DFT results

According to r2SCAN, Nd3Si2S8Br [C2/c, #15] has a modulus of elasticity in shear of 19.6 GPa, a modulus of elasticity of 52.3 GPa, a negative ratio of transverse to axial strain of 0.33, a D_calc of 4.15 g/cc, a K of 49.9 GPa and a universal anisotropy of 1.7. In the lab, Nd3Si2S8Br (C2/c) shows a density of 4.261 g/cm³ (single crystal, calculated from the X-ray cell).
According to r2SCAN+rVV10, ordered Rb0.5Na0.5PuCl4 [P2/m, #10] has an electron effective mass along b of 31 m_e.
At the r2SCAN+rVV10 level, SnTe2 (tin ditelluride) [P21/m, #11] shows a bare conduction-electron plasma energy E_p of 2.17 eV, a minimum unscreened plasma energy over polarizations of 0.81 eV, a lowest plasmon energy of 15.63 eV, a plasmonic figure of merit −ε′/ε″ at 633 nm of 0.25, an α_s (opaque sample) of 43 % and a visible light transmittance of a 10 nm film of 29 %.
At the r2SCAN+rVV10 shifted to the HSE06 gap level, Tm3PmLi4Te8 [R-3m, #166] shows a refractive index n (λ → ∞) of 2.77, an electronic contribution to the dielectric constant of 7.69, a refractive index n (λ = 589 nm) of 3.16, a birefringence Δn at long wavelengths of 0.139, a birefringence value (Δn) at λ = 589 nm of 0.277 and an E_onset (direct absorption, α = 1/μm) of 2.71 eV.